Calculated properties

Formula & Space group & Functional & Remark & ΔE_mix vs. I4/mmm Ba4SbSe2Br and I4/mmm Pb4SbSe2Br [meV/atom] \\
\hline
tetragonal Ba2Pb2SbSe2Br & #139 & HSE & doubtful: the cell and its end members may not have kept one structure & 11.55 \\
orthorhombic Ba3PbSbSe2Br & #71 & HSE & doubtful: the cell and its end members may not have kept one structure & 6.891 \\
BaPb3SbSe2Br & Immm & PET-OMAD-S (machine-learned potential) & doubtful: the cell and its end members may not have kept one structure & 9.725 \\